hybrid DFT (HSE06) gives a V_Ge-F_i pair in diamond-cubic Ge (Fd-3m) (at the measured lattice, charge 0, spin 1/2, about Cs symmetry, nucleus: Ge with 4 Ge at 2.44 to 2.47 Å, 6.08 Å from the atom with the most spin, mean of 2 alike) (remark: sensitive to the k-mesh; the isotropic part lacks core polarization) a smallest-magnitude principal value of the ⁷³Ge hyperfine tensor of -14.6 MHz, a ⁷³Ge A-tensor principal component (second largest in magnitude) of -14.8 MHz and a principal component of A(⁷³Ge) with the largest absolute value of -16.8 MHz.
hybrid DFT (HSE06) gives Hg_Ge in rutile GeO2 (charge 0, spin 1, about D2h symmetry, nucleus: Ge with 6 O at 1.84 to 1.91 Å, 3.49 Å from the atom with the most spin, mean of 4 alike) (remark: the isotropic part lacks core polarization) a smallest-magnitude principal value of the ⁷³Ge hyperfine tensor of 0.94 MHz, a ⁷³Ge A-tensor principal component (second largest in magnitude) of 1.46 MHz and a principal component of A(⁷³Ge) with the largest absolute value of 1.48 MHz.